{"formula": "4H-SiC", "sg": "P63mc", "case": "O on C's site next to S on C's site, 4H polytype, charge +1, spin 1/2, on the hexagonal site of C and the hexagonal site of C, about C1 symmetry, nucleus: S with 4 Si at 2.15 to 2.48 Å, part of the defect, 3.61 Å from the atom with the most spin", "xc": "DD-PBE0 on HSE06 geometries", "remark": "probably depends on the cell's size; sensitive to the k-mesh", "³³S nuclear quadrupole coupling constant [MHz]": 8.54, "∫(ρ↑ − ρ↓) dV over the atom's Voronoi cell [electrons]": 0.028}